orthorhombic Pca2_1 Hf0.5Zr0.5O2 with La and Si on 6.25% and 3.12% of the cation sites and compensating V_O on 1.56% of the O sites, 0 GPa, Zr15Hf14La2SiO63 quasirandom supercell, single configuration | r2SCAN+rVV10 | volume per cation site: 34.32 Å³ | average anion off-centering along the polar direction, relative to the fluorite sites: 0.236 Å